Calculated properties

V_O near the a-Al2O3/a-InGaZnO4 interface, 2.5 Å from interface 2 on the amorphous InGaZnO4 side by HISS (remark: one site in one model; one charge is only metastable; the defect moves or rebonds away from this site; a lower state of another sort isn't counted; a nearby site is lower; a lower structure may be missing; the same calculation in HSE06 missed its lab check) => transition level above valence band of amorphous InGaZnO4 (+2/+1) 5.41 eV
near-interfacial V_O defect with one S atom added, a-SiO2 on a-InGaZnO4, 3.3 Å from interface 1 on the amorphous InGaZnO4 side by TASK (remark: one site in one model; the glass itself may hold the carrier; the passivant doesn't stay bonded at the defect; includes a wider rearrangement of the stack; an unsure charge correction; the same calculation in HSE06 missed its lab check) => transition level above valence band of amorphous InGaZnO4 (+6/0) 1.52 eV